[r2SCAN+rVV10] RbNiSbF6 [P3] (remark: doubtful: it relaxed to a cell whose proportions differ from the given one's by over 8%): formation energy per atom = -2.5 eV/atom
[SCAN+rVV10] NbWS3Se [P3m1]: electronic density of states near the Fermi level (within about 0.2 eV) = 0.468 states/eV per atom
[PBEsol] C15 TaCr2, -1% axial strain in the [111] direction: lowest Γ-point phonon frequency excluding acoustic modes (imaginary reported as negative) = 153.6 1/cm
[PBEsol] BaCoNiP2 [I-4m2]: compression modulus = 87 GPa